At the r²SCAN+U level, TiLa3O6 (space group Cmc2_1) (remark: the magnetic order is undecided) shows a net magnetization of 0.1 μB per atom.

At the r²SCAN+rVV10 level, Ca5AsS4 (space group I4/m) shows a formation energy from the elements of -2.1 eV atom⁻¹.

According to PBEsol, Sc3As2Te (space group P-3m1) has a shear modulus G of 55 GPa and an elastic modulus of 135 GPa.

According to r²SCAN, Sn9TiO20 (space group C2/m) has a net magnetization of 0.0 μB per atom.

According to perturbation theory (r²SCAN), GaSbTe (space group Pnma) (temperature: 900, bands: hse06, carriers: holes, doping: 19) has an ε∞ used in AMSET of 9.3.

According to r²SCAN, the (100) surface of CaC2 (space group Pa-3) has an ionisation energy of 5.6 eV.

According to r²SCAN, Sr2VMoO6 (space group P4/mmm) has a smallest eigenvalue of the plasma frequency tensor of 0.46 eV, an Ep,mid/Ep,max of the three principal plasma energies of 1, a solar-weighted absorptance of a planar surface of 52 %, a visible light transmittance of a film 10 nm thick of 81 %, a plasmonic figure of merit −ε′/ε″ at 633 nm of 0.07 and an optical reflectivity at a wavelength of 633 nm of 50 %.

At the r²SCAN level, Sn2Cu2YLa (space group P3m1) shows a volume per atom of 23 Å^3/atom.

At the r²SCAN+rVV10 level, ordered Cs0.5K0.5InSb4 (space group C2) shows a bulk elastic modulus of 17 GPa.

According to r²SCAN, MnPd2 (space group Immm) has a volume per atom of 15 Å^3/atom.

At the r²SCAN+rVV10 level, GaInMgTe2Se2 (space group R3m) shows a calculated density of 5.15 g cm⁻³, an E_coh of 3.20 eV atom⁻¹ and a total DOS at the Fermi energy of 0.134 per eV per atom.

At the r²SCAN level, AlIn4LiS8 (space group F-43m) shows a formation energy from the elements of -0.9 eV atom⁻¹.

At the Boltzmann equation in PET-MAD, on a structure that the potential relaxed and DFT didn't level, Al4Ga2O9 (space group C2/m) (temperature: 300) shows an average κL at 300 K (MLIP, BTE) of 14.96 W/m·K, an average isotopically pure lattice thermal conductivity at 300 K (BTE, machine-learning potential) of 15.06 W/m·K, a MLIP-BTE average phonon linewidth normalized by frequency at 300 K of 1.15 %, a proportion of lattice thermal conductivity due to interband phonon tunnelling at 300 K (Boltzmann transport, machine-learned interatomic potential) of 5.07 %, a 4-phonon scattering normalised by total scattering for heat-transporting modes at 300 K (phonon Boltzmann equation, MLFF) of 3.9 % and a mean free path above which phonons carry half of the heat at 300 K (Boltzmann transport, machine-learned potential) of 57.5 nm.

According to phonons at Γ and the response to a field (r²SCAN), Cu2O3 (copper(III) oxide) (space group Fdd2) (temperature: 900, bands: hse06, carriers: electrons, doping: 19) has a static permittivity entered in the AMSET transport calculation of 16.2 and an effective polar phonon energy of 59 meV.

At the r²SCAN+rVV10 with independent particles and HSE06's gap, where absorption reaches 1 per μm level, Sn2Zn4SeS3Cl8 (space group P2/c) (remark: by direct transitions alone, 0.42 eV above the indirect gap) shows an absorption onset (α = 1 μm⁻¹) of 2.72 eV.

At the r²SCAN+rVV10, from the Fermi surface level, HgBaKSbO6 (space group F-43m) shows a mean plasma frequency of 2.57 eV.

According to Boltzmann equation in r²SCAN, with Ti's mass set to 54.9, TiGe2O6 (space group P4_2/mnm) (temperature: 300, grain: 20, mass of: Ti, mass: 54.9) has an average lattice thermal conductivity at 300 K for a grain size of 20 nm (BTE, r2SCAN, atomic mass of one element modified) of 7.03 W/m·K.

At the r²SCAN level, BeLi2Te2 (space group I-42d) shows a volume per atom of 22 Å^3/atom.

At the r²SCAN+rVV10 level, MgCa2Te3(100) (space group P2/m) shows a surface energy of 0.5 J/m^2.

According to HSE06, PtSe2 (platinum diselenide) (space group P6_3/m) has a calculated E_gap of 0.6 eV. In experiments on PtSe2 (1T, P-3m1), the band gap is 0.62 eV (film, bilayer, scanning tunneling spectroscopy).

At the PBEsol level, Pd4Ba5S (space group P4_2/mmc) shows a volume per atom of 30 Å^3/atom.

At the r²SCAN+U level, Mo3MnZnO8 (space group P6_3mc) shows a volume per atom of 11 Å^3/atom.

According to r²SCAN, InBeKSiS4 (space group C2) has a volume per atom of 25 Å^3/atom.

According to r²SCAN, In3GeO6 (space group R-3) has a shear modulus G of 55 GPa and an elastic modulus of 149 GPa.